Calculated properties

DFT-HSE06 gives FePb (space group P6/mmm) a lowest ω$_{opt}$(Γ) (< 0 if imaginary) of 46.71 cm-1.

DFT-r2SCAN gives zinc metaborate (space group Cccm) a lowest ω$_{opt}$(Γ) (< 0 if imaginary) of -85.06 cm-1, an ε$_{∞}$ (isotropic average) of 3.317 and a n$_{avg}$ (long-wavelength limit, mean over directions) of 1.821. As measured, ZnB2O4 (phase not stated) has a refractive index of 1.673 (at 589 nm, greatest principal value).

r2SCAN+SOC predicts that BaMg (space group Cmcm) (remark: doubtful: it relaxed to a cell whose proportions differ from the given one's by over 8%) has a mean atomic volume of 44.5 Å³ per atom.

DFT-PBEsol predicts that Mg4Zn3O7 (space group I4/mmm) has a bulk modulus B of 172 GPa.